Simulation summary

* MgAgCu (space group P4/nmm): DFT (LDA) (remark: doubtful: it includes the strain energy of another functional's geometry) formation enthalpy -0.09 eV per atom
* IrRu3Cu2 (space group P-3m1): DFT (LDA) (remark: doubtful: it includes the strain energy of another functional's geometry) formation enthalpy 0.15 eV per atom
* Ag8In (space group I4/mmm): mBEEF (remark: doubtful: it includes the strain energy of another functional's geometry) formation enthalpy -0.03 eV per atom
* Nb4AlB (space group P4/mcc): DFT-PBEsol formation enthalpy -0.37 eV per atom
* Sb2OSSe (space group C2/m): DFT (LDA) (remark: doubtful: it includes the strain energy of another functional's geometry) formation enthalpy -0.72 eV per atom
* ordered PbS0.5Se0.5 (space group Cmmm): LAK (remark: doubtful: it includes the strain energy of another functional's geometry) formation enthalpy -0.73 eV per atom
* Zr8C2SO (space group C2/m): hybrid DFT (HSE06) formation enthalpy -1.10 eV per atom
* Ru2Co11NiZn2 (space group I4/mmm): DFT-PBEsol formation enthalpy 0.09 eV per atom